Calculated properties

At the ωB97M-V//r²SCAN+rVV10 level, NH adsorbed on the α-cristobalite SiO2 (101) surface (4.9 single silanols nm⁻²) (coverage 0.61 per nm², reacted: NH2 (with H from the surface, on O)) (remark: the same calculation in r2SCAN+rVV10 missed its lab check; other products may be lower) shows a reactive adsorption energy relative to the gas-phase molecule (negative = exothermic) of -1.99 eV.
According to HSE06-D3//r²SCAN+rVV10, CO on Si(100)-(2×1) with each dimer atom capped by a single H (coverage 0.85 per nm², reacted: its C on 2 Si, inserted into a surface bond, and in the surface 1 Si-Si bond opened) (remark: not checked against measurements; other products may be lower) has a reactive adsorption energy relative to the gas-phase molecule (negative = exothermic) of -0.25 eV.